Simulation summary

formula	space group	theory	formation energy [eV/atom]
Ti₂PdCuGa₄	Amm2, No. 38	GGA-PBEsol	-0.42